Within PBEsol ΔSCF on r²SCAN+rVV10 geometries, an O atom (bonded to C, and to 2 Hf of the surface; accepting an H bond from O) of intact adsorbed CO2 on hydroxylated monoclinic HfO2(001), with 7.6 bridging OH per nm² (coverage 0.95 per nm²) (remark: its lab check passed, but had no case like this; a bond of the surface opens) is found to have an O 1s BE (vs. E_vac of the adsorbate-free surface, one-point calibration to experiment) of 536.86 eV and an O 1s relative binding energy (substrate line set to zero) of 1.46 eV.